| crystal | symmetry | theory | remark | result |
|---|---|---|---|---|
| Kr | Fm-3m, #225 | LDA+SOC | doubtful | orientationally averaged effective hole mass (harmonic average) 2.436 m_e |
| β-GeS2 | P21/c, #14 | r2SCAN+rVV10 | - | lowest ω_opt(Γ) (< 0 if imaginary) 23.08 cm-1 |